Calculated properties

Calculations on Bi2In3S7 (space group C2/m) with HSE yield a calculated least direct gap of 1.98 eV.
With r²SCAN, we obtain for the (011) face of rubidium triborate (RbB3O5) (space group P212121, #19) (remark: perhaps lowered by a distortion) a surface energy of 0.59 J/m2.
With r²SCAN+rVV10, we obtain for ordered ZnTe0.25Se0.75 (space group R3m, #160) a formation energy of -0.73 eV/atom.
Calculations on C3 Hf4 N1 (space group R-3m, #166) with GGA-PBEsol yield a magnetic moment of 0.00 μB/atom.
With r²SCAN, we obtain for the He_i defect in zirconium aluminum nitride Zr5Al3N (space group P63/mcm, #193) (remark: in a cell of 18 atoms) a binding energy of one added He atom of -2.51 eV and a volume that one added He atom takes up of 6.2 Å³.
Calculations on magnesium diselenite (MgSe2O5) (space group Pbcn, #60) with r²SCAN yield a density of 4.06 g/cm³, an energy above competing phases of -31 meV/atom and a cohesive energy of 4.04 eV/atom.
With r²SCAN, we obtain for the Sc-Pt-Al compound ScPtAl2 (space group Cmcm, #63) a magnetic moment of 0.00 μB/atom.
Calculations on Al1 N7 O2 Si5 Sr1 (space group P1, #1) with r²SCAN yield a shear modulus of 75 GPa and a Young's modulus of 193 GPa.
Calculations on BaBi3Fe3TiO12 (space group R3) with r²SCAN yield a magnetic moment of 0.00 μB/atom.
Calculations on CaIn2P2 (space group P63/mmc) with HSE yield a calculated least direct gap of 1.26 eV and a calculated band gap with spin-orbit coupling of 1.12 eV.
Calculations on Ca2 O6 Sb1 Y1 (space group R-3, #148) with r²SCAN yield an electronic permittivity by r2SCAN of 3.65.
With r²SCAN+rVV10, we obtain for Bi2 La5 Si2 (space group Cmce, #64) a formation energy of -0.97 eV/atom.
Calculations on In2 O5 P1 (space group P-1, #2) with HSE yield a calculated least direct gap of 3.60 eV.
Calculations on the Ta-Re compound TaRe (space group Cmmm, #65) with r²SCAN yield a bulk modulus of 293 GPa.
Calculations on NaTa3O8 (space group Ibam) with HSE yield a calculated band gap of 4.27 eV.
Calculations on AuCu3-type NdPt3(111) surface with LDA yield a work function of 4.37 eV.
Calculations on the yttrium zirconium nitride YZrN2 (space group R-3m, #166) with r²SCAN yield an elongation of the equilibrium shape of 1.01, a flatness of the equilibrium shape of 1, a share of the equilibrium shape on its main form of face of 100 %, a mean surface energy of the equilibrium shape of 1.35 J/m², a formation energy of a 5 nm particle of -1.809 eV per atom and a sphericity of the equilibrium shape of 0.81.
With the study of doping limits (r²SCAN, against HSE06's band edges), we obtain for the silver cadmium aluminum telluride AgCd2AlTe4 (space group I-42m, #121) a n-type doping limit below the conduction-band bottom of 0.482 eV and a p-type doping limit above the valence-band top of 0.34 eV.
Calculations on the Sr-Pd-In compound SrPdIn (space group Pnma, #62) with GGA-PBEsol yield a volume of 24.1 Å³/atom.
With r²SCAN, we obtain for FeSi-type chromium monosilicide(201) surface (no spin) a surface energy of 2.40 J/m2.
With r²SCAN, we obtain for the hafnium niobium oxide Hf3NbO (space group Pm-3m, #221) a bulk modulus of 162 GPa.
Calculations on the Mg-Pd-Zn compound MgPdZn2 (space group I4/mmm, #139) with r²SCAN yield a bulk modulus of 106 GPa.
Calculations on wakefieldite-(Nd) (neodymium vanadate) with HSE (remark: 4f levels left out) yield a calculated least direct gap of 4.53 eV and a calculated band gap with spin-orbit coupling of 4.52 eV. As measured, NdVO4 (I41/amd) has an optical gap of 3.72 eV (zircon, single crystal, 298 K, direct, optical absorption).
Calculations on As1 C2 Sc4 (space group Cmcm, #63) with GGA-PBEsol yield a density of 4.23 g/cm³, an energy above competing phases of -11 meV/atom and a states at Fermi level of 0.39 per eV per atom.